According to hybrid DFT (HSE06), the (Si_C–B_C) defect complex in cubic diamond (carbon) (global-minimum configuration found for each charge state) has a relaxation volume in charge state 0 of 10.2 Å³, a rate of change of formation energy with (001) in-plane biaxial tensile strain at charge 0 of -529 meV/%, a strain derivative of the defect formation energy for uniaxial stress along [110] (tensile strain positive), charge state 0, minimum over defect orientations of -300 meV/% and a strain derivative of the defect formation energy for uniaxial stress along [110] (tensile strain positive), charge state 0, maximum over defect orientations of -224 meV/%.

At the PBEsol on HSE06 geometries level, the model's 2 Si atoms bonded to two Ge and two O in the Si0.75Ge0.25 in a stack of HfO2/SiO2 on Si0.75Ge0.25(001) strained to Si (remark: atoms' shifts narrowly missed their lab check; one small model of the interface; the alloy is an ordered stand-in; the frozen core made Si's shifts 12% too large in test molecules) shows an average initial-state Si 2p core-level shift relative to the mean binding energy inside the Si0.75Ge0.25 of 0.97 eV, a lowest value of the initial-state Si 2p core-level shift (CLS) with the mean line inside the Si0.75Ge0.25 set to zero of 0.83 eV and a maximum initial-state Si 2p binding energy with the mean line inside the Si0.75Ge0.25 taken as zero of 1.10 eV.

According to r2SCAN+rVV10, free-standing 1T-SnS2 monolayer with C at the Sn site (remark: a further charge may be stable) has a favoured charge state q for E_F in the middle of the gap of 0.00 e.

According to PBE0-D3(BJ), the gas-phase reaction MoF5(OEt) → MoF5 + OEt has a d(Mo-O) to the leaving ligand in the reactant of 1.793 Å, a total Wiberg-Mayer bond order to the leaving ligand of 1.17, a relaxed force constant of the cleaved bond, before cleavage of 497 N/m, a net Bader charge on the leaving group in the reactant of -0.28 e and a ΔE_elec for dissociation into unrelaxed fragments of 385 kJ/mol.

At the rev-vdW-DF2 level, an antiparallel bilayer of BN in Ab Ba stacking (sites lettered from the bottom, anions in capitals) (remark: not checked against measurements; sensitive to the choice of valence shells) shows an interlayer spacing d (between the facing atomic planes) of 3.298 Å.

According to ωB97M-V//ωB97X-D3(BJ), the gas-phase ion-pair formation e⁻ + InCl3(OMe2) → InCl2(OMe2)⁺ + Cl⁻ + e⁻ (remark: not checked against measurements) has a thermodynamic threshold energy at 0 K of 7.31 eV.

According to DD-PBE0 on HSE06 geometries, V_O in monoclinic zirconium(IV) oxide (charge -1, spin 1/2, on the O site with 4 Zr at a mean 2.21 Å, about C1 symmetry, nucleus: Zr with 7 O at 2.05 to 2.29 Å, 5.81 Å from the atom with the most spin) (remark: hardly checked against measurements for such a metal; much of the isotropic part may be the PAW potential's error; the isotropic part is numerically unsure by about 3 MHz; the orbital term is left out, and may be large; the isotropic part lacks core polarization) has a ⁹¹Zr isotropic hyperfine coupling constant of -9.98 MHz.

According to DFT (r2SCAN), an O atom (bonded to 1 Ga and 2 Zn; 3.07 Å from the defect) at an O vacancy (charge 0; the missing O was bonded to 2 Ga and 1 Zn; nearest metals Ga at 1.5 Å, Ga at 1.7 Å, Zn at 2.2 Å, Ga at 3.2 Å and Ga at 3.3 Å) in amorphous Ga-Zn-O with Ga:Zn = 2:1 (remark: not checked against measurements; a learned potential made the glass; with the core hole its sign may differ) has an O 1s BE shift (initial state only) vs. mean O BE of the defect-free film of -0.17 eV and an initial-state contribution to the O 1s binding energy shift, referenced to the same atom with no defect present of 0.28 eV.

At the r2SCAN on r2SCAN+rVV10 geometries level, an F atom (bonded to Si; one of 2 alike) of intact adsorbed SiF2 on pristine Ir(111) (at a coverage of 0.98/nm²) shows a F Bader charge (ground state) of -0.84 e, a Bader charge on F in the core-hole state, including the charge of the hole of -0.06 e and an adsorbate Bader electron gain in the core-hole state (overstates charge transfer) of 0.79.

At the DFT (r2SCAN) level, an O vacancy with added 2 H near the interface of amorphous SiO2 on amorphous InGaZnO4 (model 2) (0.5 Å into the amorphous InGaZnO4 from interface 2) (remark: one site in one model; the defect moves or rebonds away from this site; a lower structure may be missing; the passivant doesn't stay bonded at the defect; binding against interstitial H probably comes from the glass's unlike sites, not an attraction; a nearby site is lower; a lower state of another sort isn't counted; includes a wider rearrangement of the stack; an unsure charge correction; not checked against measurements) shows a dissociation energy into 2 separate interstitial H atoms 5.0 Å into amorphous SiO2 (positive if bound), Fermi level at midgap in amorphous InGaZnO4 of 0.42 eV.

According to HSE06-D3(BJ)//r2SCAN+rVV10, the reaction (O)2Hf(C5H5)(NMe2)* + H2O → (O)2Hf(C5H5)(OH)* + HNMe2 (co-reactant's ligand exchange; following O-H* + HfCp(NMe2)3 → O-Hf(C5H5)(NMe2)2* + HNMe2 and then O-H* + O-Hf(C5H5)(NMe2)2* → (O)2Hf(C5H5)(NMe2)* + HNMe2; the grafted Hf is bonded to three O of the surface) on hydroxylated monoclinic HfO2(-111), with 2.3 terminal OH and 2.3 bridging OH per nm² (1.31 nm² cell) (remark: not checked against measurements) has a binding energy before reaction (negative if bound) of -1.21 eV, a ΔE_rxn from the separated reactants to the separated products of -0.52 eV, a reaction energy for the lowest-energy site found, between separated reactants and separated products of -0.63 eV, an energy of the adsorbed products relative to the separated reactants, before desorption of -1.80 eV and a desorption energy of the gaseous product of 1.27 eV.

According to LAK on r2SCAN geometries, an H atom (neighbours In at 1.79 Å (which has 4 O), In at 2.06 Å (5 O); nearest O at 2.49 and 2.63 Å) at interstitial H (charge -1; as H on metal; nearest metals In at 1.8 Å, In at 2.1 Å, Ga at 2.9 Å, In at 3.0 Å and Ga at 3.4 Å) in amorphous mixed oxide of indium, gallium and zinc in the atomic proportions 2:3:1 (remark: such values missed their lab check, which had only other elements; a learned potential made the glass; usually not the lowest form at this charge) has a quadrupolar coupling C_Q(²H) of 0.067 MHz and an EFG asymmetry parameter η of 0.09.

At the DFT (LDA) level, Si:ZrO2 in the antipolar Pbca phase, 6.25 cation% Si (lattice-matched to the polar phase's (111) plane under -1% biaxial strain, own minimum-energy orientation, cation disorder from a single Zr30Si2O64 SQS) (remark: not checked against measurements) shows an energy relative to the polar orthorhombic Pca2_1 film of 11.5 meV per formula unit.

According to ωB97X-D3(BJ), gaseous SnCl3(NiPr2)⁺ (doublet, cation of: trichloro(diisopropylamido)tin) (remark: the ion is at best metastable) has a central atom–ligand distance d(Sn–Cl) of 2.259 Å, a Sn–N separation of 2.115 Å, a smallest angle between two Sn–Cl bonds at the same Sn atom of 113 deg, a largest Cl–Sn–Cl bond angle of 114 deg, a smallest chlorine–tin–nitrogen angle of 100 deg and a largest ∠Cl–Sn–N of 114 deg.

According to CCSD(T)//ωB97X-D3(BJ), gaseous Mo(O)EtCl (name: chloro(ethyl)oxomolybdenum) (remark: not checked against measurements; a ground state's spin is unsure) has an ionization energy without geometry relaxation of 7.67 eV, an IE_ad of 7.55 eV, an electron affinity at the fixed neutral geometry of 0.50 eV and an adiabatic EA with rearrangement of the anion of 2.41 eV.

According to rev-vdW-DF2, the reaction CH3NHCH2* → CH3NHCH* + H* on Mo(110) (remark: not checked against measurements) has a reaction energy with each species adsorbed separately of -0.38 eV.